1. sodium arsenide (space group P6₃/mmc, #194): DFT-HSE06 calculated energy gap 0.7 eV
2. Sc₂HfZnN (space group P4/mmm, #123): DFT-r2SCAN Fermi-level density of states g(E_F) in the presence of SOC 0.37 per eV per atom, E_coh with spin-orbit coupling 5.08 eV/atom
3. Fe₄Rh₃Pd₂ (space group C2/m, #12): DFT-r2SCAN ΔH_f -0.1 eV/atom
4. Zn₂In₂F₇ (space group C2/m, #12): DFT-r2SCAN T_vis of a 10 nm film 94 %, width of the hyperbolic frequency range 1.38 eV, mean imaginary part of the interband dielectric function from 800 to 2500 nm 0.00
5. NdCoGe₃ (space group I4mm, #107): DFT-r2SCAN (remark: metallic, and in good metals electrons carry most of the heat) Pugh's ductility index (B/G) 1.85, longitudinal speed of sound 4.87 km s⁻¹, speed of sound (transverse waves) 2.73 km s⁻¹, mean sound velocity v_m 3.04 km s⁻¹, T_Debye 344 K, minimum phonon thermal conductivity 0.83 W/mK
6. Ta2RuRh (space group I4/mmm): DFT-r2SCAN average volume per atom 16 Å^3/atom
7. Ag₂PbSnBr₆ (space group R-3, #148): r2SCAN+rVV10 in-plane (ab) electron effective mass 0.54 m_0, m_e*[001] 0.73 m_0
8. Ca2Pd8As (space group Amm2): DFT-r2SCAN ΔH_f -0.5 eV/atom
9. V₄Zn (space group I4/mmm, #139): DFT-r2SCAN unscreened Drude plasma energy 3.52 eV, lowest volume plasmon energy E_p 16.49 eV, solar absorptivity of the opaque material 40 %, T_vis of a 10 nm film 20 %, mean imaginary part of the interband dielectric function from 800 to 2500 nm 43
10. BaCaPdAu (space group R3m): DFT-r2SCAN imaginary part of the interband dielectric function at 0.5 eV 23, imaginary part of the interband dielectric function at 0.75 eV 23, imaginary part of the interband dielectric function at 1 eV 21, imaginary part of the interband dielectric function at 1.25 eV 16, imaginary part of the interband dielectric function at 1.5 eV 21, imaginary part of the interband dielectric function at 2 eV 11
11. RaLaCl₄ (space group C2/c, #15): r2SCAN+rVV10 La 5d orbital occupancy per atom 1.7, band center ε_5d − E_F of occupied La states -4.29 eV, La 4f orbital occupancy per atom 0.2, band center ε_4f − E_F of occupied La states -3.30 eV, Cl 3p orbital occupancy per atom 5.6, band center ε_3p − E_F of occupied Cl states -6.63 eV
12. Fe2Ni (space group Immm): DFT-r2SCAN ΔH_f 0.0 eV/atom